Simulation summary

Ca3CrO6 (R3) by PBEsol → onset of strong absorption (10 per μm) 1.230 eV, reflectance at 589 nm 36.24 %, refractive index at 589 nm 2.281, extinction coefficient at 589 nm 1.883, refractive index at 193 nm 2.684, extinction coefficient at 193 nm 0.650
Ga7P2As3Sb2 (#8) by r2SCAN-L → onset of strong absorption (10 per μm) 1.900 eV, reflectance at 589 nm 42.41 %, refractive index at 589 nm 4.500, extinction coefficient at 589 nm 1.003, refractive index at 193 nm 1.053, extinction coefficient at 193 nm 2.530